Calculated properties

r2SCAN gives BrCsK2O (space group P4/mmm) a volume of 32.1 Å³ per atom.
r2SCAN-L predicts that Al2S3 (space group I4_1md) has a volume of 23.6 Å³ per atom.
r2SCAN predicts that IKO6Sr2 (space group R-3) has a volume of 15.4 Å³ per atom.
PBEsol predicts that As3In4P (space group P3m1) has a volume of 27.5 Å³ per atom.
r2SCAN predicts that HfO4Zr (space group P-42_1m) has a volume of 12.7 Å³ per atom.
LDA predicts that FeIrMnSn (space group Pmmm) (remark: doubtful) has a volume of 13.8 Å³ per atom.
r2SCAN predicts that CdPbP2 (space group I-42d) has a volume of 27.1 Å³ per atom.
rev-vdW-DF2 gives AlTa2 (space group I4/mmm) a volume of 17.4 Å³ per atom.
r2SCAN+SOC predicts that Ti3Zr (space group Cmcm) has a volume of 18.9 Å³ per atom.
optB88-vdW gives AlCa2Si3 (space group Imm2) a volume of 21.2 Å³ per atom.
MS0 gives GeSi3TiW (space group C2) a volume of 14.1 Å³ per atom.
r2SCAN+D3(BJ)-ATM gives At3NaSr (space group P6_3/mmc) (under 3 GPa) a volume of 43.3 Å³ per atom.